Calculations on TiVO4 (Pmn2_1, orthorhombic) with r²SCAN+U and HSE06 yield a high-frequency dielectric constant ε∞ of 5.39, an ionic dielectric constant ε_ion of 20.6, an index of refraction (n) of 2.32, a birefringence Δn of 0.143, a R (below Eg) of 0.158 and an αel of 9.61 Å³ per formula unit. Calculations on TeS2 (C2) with r²SCAN and r²SCAN+rVV10 (remark: signs depend on the cell's orientation) yield an ionic part of the EO coefficient r22 of -11.3 pm/V, an ionic part of the EO coefficient r61 of 0.18 pm/V, an ionic part of the EO coefficient r12 of -1.86 pm/V, an ionic part of the EO coefficient r43 of -2.35 pm/V, an ionic part of the EO coefficient r32 of -2.85 pm/V and an ionic part of the EO coefficient r63 of 2.09 pm/V.